Computed values

## C24H16Cd2N14O6 (P-1, No. 2)
r2SCAN+rVV10 results
n(Cd 4d) per atom summed over filled states: 10
occupied Cd 4d band center relative to the valence band maximum: -6.69 eV
n(C 2p) per atom summed over filled states: 2.7
occupied C 2p band center relative to the valence band maximum: -5.32 eV
n(O 2p) per atom summed over filled states: 4.5
occupied O 2p band center relative to the valence band maximum: -3.50 eV

## C2OS3Sc6 (C2/m, No. 12)
r²SCAN results
n(S 3p) per atom summed over filled states: 4.8
normalized first moment of the occupied S 3p projected density of states about EF: -5.04 eV

## Cl6LiPaTl (P-31c, No. 163)
r2SCAN+rVV10 results
n(Cl 3p) per atom summed over filled states: 5.4
occupied Cl 3p band center relative to the valence band maximum: -4.10 eV

## Co3Hf2 (Cmce, No. 64)
r²SCAN results
n(Hf 5d) per atom summed over filled states: 3.1
normalized first moment of the occupied Hf 5d projected density of states about EF: -2.53 eV
n(Co 3d) per atom summed over filled states: 7.8
normalized first moment of the occupied Co 3d projected density of states about EF: -2.43 eV